With r2SCAN ΔSCF, we obtain for Be_Hf in monoclinic HfO2 (charge 0, atom: Be with 3 O at 1.54 to 1.62 Å and 1 Hf at 2.78 Å, part of the defect) (remark: such values missed their lab check, which had only other elements; metastable, as the same atoms form a lower defect) a Be 1s XPS chemical shift vs. Be on the Hf site (q = -2) of 0.86 eV.